Simulation summary

We ran r²SCAN on Ba₆PtS (space group No. 148) and found that its occupation n_5p per Ba atom is 6.0, its Ba 5p-band center vs. E_F (occupied states) is -14.55 eV, its occupation n_5d per Pt atom is 9.5, its Pt 5d-band center vs. E_F (occupied states) is -3.01 eV, its occupation n_3p per S atom is 5.5 and its S 3p-band center vs. E_F (occupied states) is -3.69 eV.
When GaPaI6 (space group C2/m) is calculated with r²SCAN+rVV10, the gallium electric field gradient (V_zz) is 2.56 ×10²¹ V/m², the quadrupole asymmetry parameter for gallium is 0.03, the magnitude of the Ga quadrupole coupling constant is 10.6 MHz, the highest Ga NQR frequency is 5.28 MHz, the protactinium electric field gradient (V_zz) is -7.16 ×10²¹ V/m² and the quadrupole asymmetry parameter for protactinium is 0.14.
When LaRuGe₂ (space group No. 11) is calculated with r²SCAN (remark: metallic, and in good metals electrons carry most of the heat), the bulk modulus divided by modulus of rigidity is 2.12, the longitudinal speed of sound is 4.80 km s⁻¹, the sound velocity v_T (shear mode) is 2.58 km s⁻¹, the average sound velocity is 2.88 km s⁻¹, the Debye temperature θ_D is 313 K and the κ_L,min is 0.74 W/(m·K).
When CaLa₂FeO₆ (space group No. 2) is calculated with r²SCAN+U, the DOS effective mass m_d* of the conduction band is 4.1 m₀, the 300 K effective density of conduction-band states N_C is 2.1e+20 cm^-3, the CB1–CB2 separation within the CBM spin channel is 0.01 eV, the effective mass of holes is 14 m₀, the hole density-of-states effective mass is 13 m₀ and the VB effective density of states at 300 K is 1.2e+21 cm^-3.
We ran r²SCAN+U on TaMoO₅ (space group No. 15) and found that its DOS effective mass m_d* of the conduction band is 1.6 m₀, its 300 K effective density of conduction-band states N_C is 5.2e+19 cm^-3, its CB1–CB2 separation within the CBM spin channel is 0.14 eV, its energy offset to the CBM of the other spin channel is 0.50 eV, its effective mass of holes is 1.4 m₀ and its hole density-of-states effective mass is 2.1 m₀.
When (H₃O)₂C₂O₂N₈ (space group No. 12) is calculated with r²SCAN + spin-orbit coupling, the spin splitting of the valence band is 0.00 meV, the k-linear spin-splitting coefficient of the valence band is 0.00 eV Å, the spin-splitting energy ΔE (CB) is 0.00 meV and the spin-splitting strength α in the conduction band is 0.00 eV Å.
We ran r²SCAN on Ca₅Al₅Bi (space group No. 187) (remark: metallic, and in good metals electrons carry most of the heat) and found that its bulk modulus divided by modulus of rigidity is 1.75, its longitudinal speed of sound is 4.88 km s⁻¹, its sound velocity v_T (shear mode) is 2.77 km s⁻¹, its average sound velocity is 3.08 km s⁻¹, its Debye temperature θ_D is 311 K and its κ_L,min is 0.67 W/(m·K).
We ran r²SCAN on Mg₂Pd₂Ga₃ (space group No. 12) and found that its Im ε_inter at ħω = 0.5 eV is 57, its Im ε_inter at ħω = 0.75 eV is 38, its Im ε_inter at ħω = 1 eV is 35, its Im ε_inter at ħω = 1.25 eV is 30, its Im ε_inter at ħω = 1.5 eV is 26 and its Im ε_inter at ħω = 2 eV is 20.
When AgHfGeO₅ (space group No. 15) is calculated with r²SCAN, the average atomic basin volume of silver from Bader analysis is 17.0 Å^3, the average atomic basin volume of hafnium from Bader analysis is 9.8 Å^3, the average atomic basin volume of germanium from Bader analysis is 7.7 Å^3 and the average atomic basin volume of oxygen from Bader analysis is 14.0 Å^3.
When Ba₄CaMn₂MoO₁₂ (space group No. 160) is calculated with r²SCAN+U, the C11 is 173 GPa, the C12 is 66.3 GPa, the C13 is 58.7 GPa, the C33 is 192 GPa, the C44 is 9.4 GPa and the C14 is -4.7 GPa.
When LiUZrS4 (space group Imma) is calculated with r²SCAN, the volume is 23.7 Å3/atom.
When Sc3Ru (space group Cmcm) is calculated with r²SCAN, the C44 is 24.9 GPa, the C55 is 50.4 GPa and the C66 is 40.7 GPa.
We ran r²SCAN on Ba₃Cu₄Zn₂ (space group No. 12) and found that its zinc electric field gradient (V_zz) is 6.38 ×10²¹ V/m², its quadrupole asymmetry parameter for zinc is 0.31, its magnitude of the Zn quadrupole coupling constant is 18.8 MHz and its highest Zn NQR frequency is 5.55 MHz.
We ran r²SCAN on HfTi₂Rh₅ (space group No. 55) and found that its Im ε_inter at ħω = 3 eV is 25 and its Im ε_inter at ħω = 5 eV is 12.
When Rb₂NaAlH₆ (space group No. 225) is calculated with r²SCAN, the volume is 14.2 Å3/atom.
We ran r²SCAN on NiPt (space group No. 59) and found that its reflectance at 450 nm is 67 %, its reflectance at 550 nm is 71 %, its reflectance at 633 nm is 71 % and its reflectance at 650 nm is 71 %.